1. CuAu-ordered GaAlAs2 (P-4m2), Sn on Al's site, an ordered alloy, with the pure elements as reservoirs: r2SCAN with HSE06 band edges (remark: not checked against measurements) defect formation enthalpy with the Fermi energy at midgap 1.35 eV, thermodynamically stable charge state at E_F = E_VBM + E_g/2 1 e
2. ordered Sc₀.₁₂₅Al₀.₈₇₅N (Cm), Co atom occupying an Al lattice site (Co_Al), an ordered alloy, on the 2a site with 4 N neighbours at a mean 1.91 Å, with the pure elements as reservoirs: rev-vdW-DF2 with HSE06 band edges (remark: not checked against measurements) defect formation enthalpy with the Fermi energy at midgap 4.73 eV, thermodynamically stable charge state at E_F = E_VBM + E_g/2 -1 e
3. alpha-germanium selenide (Pnma), Hf atom occupying a Ge lattice site (Hf_Ge), with the pure elements as reservoirs: r2SCAN+rVV10 with HSE06 band edges (remark: not checked against measurements) defect formation enthalpy with the Fermi energy at midgap -1.02 eV, thermodynamically stable charge state at E_F = E_VBM + E_g/2 2 e
4. cubic Y2O3 (Ia-3), Sr on Y's site, on the 8a site with 6 O neighbours at a mean 2.28 Å, with the pure elements as reservoirs: HSE06 (remark: a lower state may be missing; a hybrid suits this metal reservoir poorly; not checked against measurements) defect formation enthalpy with the Fermi energy at midgap 3.17 eV, thermodynamically stable charge state at E_F = E_VBM + E_g/2 -1 e, E_form at the VBM (q = +1) 5.13 eV, E_form at the VBM (q = 0) 5.34 eV, E_form at the VBM (q = -1) 6.00 eV
5. zinc-blende ZnSe (F-43m), Ru on Zn's site, with the pure elements as reservoirs: HSE06 (remark: a hybrid suits this metal reservoir poorly; not checked against measurements) defect formation enthalpy with the Fermi energy at midgap 2.97 eV, thermodynamically stable charge state at E_F = E_VBM + E_g/2 0.00 e, E_form at the VBM (q = +2) 1.69 eV, E_form at the VBM (q = +1) 2.01 eV, E_form at the VBM (q = 0) 2.97 eV, E_form at the VBM (q = -1) 4.63 eV
6. trigonal tellurium (P3₁21), Mo at an interstitial site (Moᵢ), with the pure elements as reservoirs: r2SCAN+rVV10 with HSE06 band edges (remark: an unsure finite-size correction; a lower state may be missing; not checked against measurements) defect formation enthalpy with the Fermi energy at midgap 1.83 eV, thermodynamically stable charge state at E_F = E_VBM + E_g/2 1 e
7. Si₂ON₂ (disilicon dinitride oxide) (Cmc2₁), B at an interstitial site (Bᵢ), with the pure elements as reservoirs: rev-vdW-DF2 with HSE06 band edges (remark: a lower state may be missing; not checked against measurements) defect formation enthalpy with the Fermi energy at midgap 4.04 eV, thermodynamically stable charge state at E_F = E_VBM + E_g/2 -1 e
8. rutile MgF2 (P42/mnm), Fe on Mg's site, with the pure elements as reservoirs: r2SCAN with HSE06 band edges (remark: not checked against measurements) defect formation enthalpy with the Fermi energy at midgap 4.45 eV, thermodynamically stable charge state at E_F = E_VBM + E_g/2 0.00 e